- triclinic Br2Ni5O12Se4 [P-1]: r2SCAN+U formation energy per atom -1.04 eV atom⁻¹
- monoclinic NiRbS4U [P2_1/m]: r2SCAN formation energy per atom -1.24 eV atom⁻¹
- tetragonal CuPt2Y [P4/mmm]: r2SCAN formation energy per atom -0.85 eV atom⁻¹
- monoclinic Nb2S4Se2W [Cm]: r2SCAN+rVV10 formation energy per atom -1.02 eV atom⁻¹
- Sr3Pt2Zn9 [Immm]: r2SCAN formation energy per atom -0.40 eV atom⁻¹
- monoclinic Ga5Zn6 [C2/m]: r2SCAN formation energy per atom 0.10 eV atom⁻¹
- CsPaH2F8 [P-3]: r2SCAN formation energy per atom -3.10 eV atom⁻¹
- AcBiOS2 [P4/nmm]: r2SCAN formation energy per atom -1.93 eV atom⁻¹
- Rb4NpPu3O12 [Immm]: r2SCAN formation energy per atom -2.83 eV atom⁻¹
- monoclinic Ca2Co4Ga2La [C2/m]: r2SCAN formation energy per atom -0.16 eV atom⁻¹
- monoclinic C3Ge3Ta4V2 [C2/c]: r2SCAN formation energy per atom -0.53 eV atom⁻¹
- tetragonal Cu3Ga5La2 [P-4m2]: r2SCAN formation energy per atom -0.48 eV atom⁻¹
- monoclinic Ca2Pd2Zn [C2/c]: r2SCAN formation energy per atom -0.69 eV atom⁻¹
- rhombohedral Cr3Mg2S8Y [R-3m]: r2SCAN formation energy per atom -1.43 eV atom⁻¹
- monoclinic K2LaSbTe4 [P2/m]: r2SCAN+rVV10 formation energy per atom -1.16 eV atom⁻¹
- ZrSnSe4 [Imm2]: r2SCAN+rVV10 formation energy per atom -0.95 eV atom⁻¹
- orthorhombic CeKTe6Th [Amm2]: r2SCAN+rVV10 formation energy per atom -1.25 eV atom⁻¹
- Ba2AgAu2 [Immm]: r2SCAN formation energy per atom -0.61 eV atom⁻¹
- monoclinic BaGePt4 [C2/m]: r2SCAN formation energy per atom -0.59 eV atom⁻¹
- cubic BiCs3O3 [P2_13]: r2SCAN+rVV10 formation energy per atom -1.55 eV atom⁻¹
- monoclinic AgSe2Y [Cm]: r2SCAN formation energy per atom -1.40 eV atom⁻¹
- La2NiP2 [P63/mmc]: r2SCAN formation energy per atom -1.47 eV atom⁻¹
- rhombohedral As2LaZr [R-3m]: r2SCAN formation energy per atom -1.55 eV atom⁻¹
- triclinic C17H12MnNO4 [P-1]: r2SCAN+rVV10 formation energy per atom -0.22 eV atom⁻¹
- rhombohedral As2Au3KRb2 [R-3m]: r2SCAN+rVV10 formation energy per atom -0.53 eV atom⁻¹
- trigonal Mo4Ta3Ti2 [P-3m1]: r2SCAN formation energy per atom -0.12 eV atom⁻¹
- tetragonal Ga2Hf2Ta [P4/mbm]: r2SCAN formation energy per atom -0.47 eV atom⁻¹
- Ba2CuN2 [I4/mmm]: r2SCAN formation energy per atom -0.47 eV atom⁻¹
- monoclinic CuO [C2/m]: r2SCAN+U formation energy per atom -0.74 eV atom⁻¹; vs measured: CuO (tenorite, C2/c): formation enthalpy -157.3 kJ/mol (298 K)
- hexagonal CPTa2 [P6_3/mmc]: r2SCAN formation energy per atom -0.83 eV atom⁻¹
- tetragonal AgBaIn5 [P4/mmm]: r2SCAN formation energy per atom -0.24 eV atom⁻¹
- HfCo5 [P6/mmm]: r2SCAN formation energy per atom -0.08 eV atom⁻¹